compound	space group	case	functional	surface energy γ [J/m2]	experimental value
rhombohedral ordered Hg0.5Zn0.5Se0.5Te0.25S0.25	R3m	(11-20) face, 8.6 Å slab	PET-OMAD-S (machine-learned potential)	0.2	-
anatase-type ZrO2	-	(001) face, 5.4 Å slab	rigid-ion Morse (force field)	1.7	ZrO2 (monoclinic, P21/c): mean surface energy = 2.9 J/m² (surface enthalpy, hydrated surface, averaged over facets, calorimetry on nanoparticles)